Computed values

When CsCuCdS₂ (space group Cmme, no. 67) is calculated with vdW-DF2, the computed E_gap is 1.7 eV. When neutral V_Ag in Mg₂Au₉Ag (space group P4/mmm, no. 123) (48-atom supercell, elemental reference states) is calculated with SevenNet-l3i5 (machine-learned potential), the defect formation energy is 0.5 eV. When Zr₃VS₈ (space group R3̄m, no. 166) is calculated with DFT-PBEsol, the net magnetization is 0.1 μB per atom. When N substituting for O (site 7 of 8) in HfTiGe2O8 (space group Pm) (1 in 32) is calculated with hybrid DFT (HSE06), the substitution energy is 4.6 eV. We ran BEEF-vdW on Eu₂Mg₄SiGe₃ (space group Amm2, no. 38) and found that its near-Fermi-level density of states (DOS, window half-width ≈ 0.4 eV) is 0.979 states/eV per atom, its spin polarization ratio near the Fermi energy is 67.01 % and its maximum spin magnetic moment on a single atom is 6.615 Bohr magnetons. We ran DFT (LDA) on a (110) slab of Mg₄AgIn₅ (space group P4/mmm, no. 123) (6.8 Å slab) and found that its work function is 3.8 eV. When pyrochlore indium pyrosilicate is calculated with DD-RSH-CAM, the computed largest gap near E_F is 5.224 eV and the computed energy gap between occupied and unoccupied states is 5.224 eV. When Pt₄SnGe₃Se₄ (space group P1, no. 1) is calculated with hybrid DFT (HSE06), the computed E_gap is 0.8 eV. When an isolated sheet of tin dibromide (space group P3̄m1, no. 164) (layer count 2) is calculated with MS-PBEl, the computed minimum direct band gap is 2.597 eV. When bulk SnBr2 (Pnma) is measured, the band gap is 3.4 eV. We ran PET-OMat-S (machine-learned potential) on Au substituting for Cu in BaCuSn (space group P63/mmc) (1 in 8) and found that its substitution energy is -1.0 eV. We ran hybrid DFT (HSE06) on P substituting for Se (site 3 of 4) in Cd5HgSe6 (space group R3) (1 in 12) (remark: doubtful: it includes the strain energy of another functional's geometry) and found that its substitution energy is 2.6 eV. We ran DFT-PBEsol on a (110) slab of Pb₂Sn₄S₃Se₃ (space group P2/m, no. 10) (7.2 Å slab) and found that its surface energy is 0.4 J/m^2.